First-principles data

formula  space group  system  functional  remark  result
BaYB12  Fm-3m  neutral Y interstitial, 56-atom cell  MS0  -  mean density of states in a window of roughly ±0.4 eV centred on EF 0.122 states/eV per atom
Pt2B  P63/mmc  Te substituting for B, 1 in 8  optB86b-vdW  -  mean density of states in a window of roughly ±0.4 eV centred on EF 0.470 states/eV per atom
La2Pt2Au  P4/mbm  -  HSE06  -  mean density of states in a window of roughly ±0.4 eV centred on EF 0.482 states/eV per atom
Pt3AgO6  Cmmm  -  rSCAN  doubtful  mean density of states in a window of roughly ±0.4 eV centred on EF 0.371 states/eV per atom
Pd₃Mg₂As₂  C2/m, #12  neutral arsenic vacancy (V_{As}), 28-atom cell  MVS  -  mean density of states in a window of roughly ±0.4 eV centred on EF 0.365 states/eV per atom
GaCo₂Y₂  C2/c, #15  -  MS-B86bl  -  mean density of states in a window of roughly ±0.4 eV centred on EF 0.727 states/eV per atom; spin polarisation of the electronic states near the Fermi level -8.56 %; largest local spin magnetic moment μ_spin 0.593 Bohr magnetons
rocksalt PuS  -  -  rMS-RPBEl  -  mean density of states in a window of roughly ±0.4 eV centred on EF 2.784 states/eV per atom; spin polarisation of the electronic states near the Fermi level 91.47 %; largest local spin magnetic moment μ_spin 5.445 Bohr magnetons
Al₆CuNi₃Pt₂  Amm2, #38  iron replacing platinum (Fe_{Pt}) (next to 8 Al, 1 Cu, 1 Ni and 4 Pt), 1 in 4  HSE06  -  mean density of states in a window of roughly ±0.4 eV centred on EF 0.242 states/eV per atom; spin polarisation of the electronic states near the Fermi level -2.82 %; total spin magnetic moment of the cell 1.448 Bohr magnetons; largest local spin magnetic moment μ_spin 2.008 Bohr magnetons
Au₄Ca₄ZrBa₇  Imm2, #44  far pair  HSE06  -  mean density of states in a window of roughly ±0.4 eV centred on EF 0.820 states/eV per atom
B2 AlCo  -  ruthenium replacing cobalt (Ru_{Co}), 1 in 16  MS-PBEl  -  mean density of states in a window of roughly ±0.4 eV centred on EF 0.355 states/eV per atom
Pb₆AgZnLa₁₀  P3̄1m, #162  -  vdW-DF3-opt1  -  mean density of states in a window of roughly ±0.4 eV centred on EF 1.072 states/eV per atom
YPtSi  Pnma  neutral Pt vacancy, 24-atom cell  r2SCAN  -  mean density of states in a window of roughly ±0.4 eV centred on EF 0.397 states/eV per atom
Al₇Ni  Fm3̄m, #225  neutral aluminum vacancy (V_{Al}) (next to 10 Al and 2 Ni), 64-atom cell  r²SCAN+rVV10  doubtful  mean density of states in a window of roughly ±0.4 eV centred on EF 0.443 states/eV per atom
PdNbGe  P6̄2m, #189  neutral niobium antisite on the germanium site (Nb_{Ge}) (next to 3 Nb and 6 Pd), 27-atom cell  LDA  doubtful: the average over energy may be far from the value at the Fermi level itself, and can even change the other way  mean density of states in a window of roughly ±0.4 eV centred on EF 0.765 states/eV per atom
Rh₃Nb  Pm3̄m, #221  platinum replacing rhodium (Pt_{Rh}), 8.33% Pt  LDA  -  mean density of states in a window of roughly ±0.4 eV centred on EF 0.627 states/eV per atom
RhFeSrAs₂  I4̄m2, #119  tin replacing arsenic (Sn_{As}), 25% Sn  optB88-vdW  -  mean density of states in a window of roughly ±0.4 eV centred on EF 0.674 states/eV per atom
ZrYAs  P4/nmm, #129  phosphorus replacing arsenic (P_{As}), 1 in 8  r2SCAN  -  mean density of states in a window of roughly ±0.4 eV centred on EF 0.724 states/eV per atom
Zn₄RuSc₂  P4/nmm, #129  -  HSE03  -  mean density of states in a window of roughly ±0.4 eV centred on EF 0.197 states/eV per atom
In2Te  P-3m1  -  MS-PBEl  doubtful  mean density of states in a window of roughly ±0.4 eV centred on EF 0.289 states/eV per atom
Ga₂Fe₅Mn₅  C2/m, #12  molybdenum replacing iron (Mo_{Fe}) (next to 3 Fe, 3 Ga and 6 Mn), 10% Mo  r2SCAN  doubtful  mean density of states in a window of roughly ±0.4 eV centred on EF 0.856 states/eV per atom; spin polarisation of the electronic states near the Fermi level -14.03 %; total spin magnetic moment of the cell 49.92 Bohr magnetons; largest local spin magnetic moment μ_spin 3.033 Bohr magnetons
MoTiHfSi₆  P2, #3  neutral hafnium antisite on the molybdenum site (Hf_{Mo}), 36-atom cell  PBEsol  -  mean density of states in a window of roughly ±0.4 eV centred on EF 0.291 states/eV per atom
ScZnIn2  P4/mmm  -  r2SCAN  -  mean density of states in a window of roughly ±0.4 eV centred on EF 0.367 states/eV per atom
MoV₂TiN₄  P3m1, #156  neutral titanium vacancy (Vac_{Ti}), 32-atom cell  HSE06  -  mean density of states in a window of roughly ±0.4 eV centred on EF 0.291 states/eV per atom
Ca3TlN  Pm-3m  -  r2SCAN  -  mean density of states in a window of roughly ±0.4 eV centred on EF 0.637 states/eV per atom
ordered W₂.₅Mo₀.₅Ni  P4̄m2, #115  -  HSE06  -  mean density of states in a window of roughly ±0.4 eV centred on EF 0.790 states/eV per atom; G_Hill 134.8 GPa; Hill Young's modulus EH 351.4 GPa; elastic stiffness c11 592.1 GPa; elastic stiffness c12 148.2 GPa; elastic stiffness c13 153.0 GPa
AlMoSr₄O₈  Cmmm, #65  neutral interstitial aluminum (Alᵢ), 28-atom cell  LDA  -  mean density of states in a window of roughly ±0.4 eV centred on EF 0.178 states/eV per atom; spin polarisation of the electronic states near the Fermi level 80.75 %; total spin magnetic moment of the cell 4.999 Bohr magnetons
Hf5Bi4  I4/m  -  PBEsol  -  mean density of states in a window of roughly ±0.4 eV centred on EF 0.926 states/eV per atom
In4Ga2As3Sb3  Pm  -  r2SCAN  -  mean density of states in a window of roughly ±0.4 eV centred on EF 0.054 states/eV per atom
RuW₃  Pm3̄n, #223  -  r²SCAN+SOC  -  mean density of states in a window of roughly ±0.4 eV centred on EF 0.893 states/eV per atom
Cr₂FeTe₄  C2/m, #12  bismuth replacing tellurium (Bi_{Te}) (5-fold site), 1 in 16  HSE06  -  mean density of states in a window of roughly ±0.4 eV centred on EF 0.165 states/eV per atom; spin polarisation of the electronic states near the Fermi level 51.81 %; total spin magnetic moment of the cell 37.46 Bohr magnetons; largest local spin magnetic moment μ_spin 3.426 Bohr magnetons
AlRh₉V₂  P4/mmm, #123  -  MS0  -  mean density of states in a window of roughly ±0.4 eV centred on EF 0.681 states/eV per atom
In₂Au₃Ni₄  C2/m, #12  -  PBEsol  -  mean density of states in a window of roughly ±0.4 eV centred on EF 0.674 states/eV per atom; highest Gamma-point phonon wavenumber of the calculated cell 213.7 cm^-1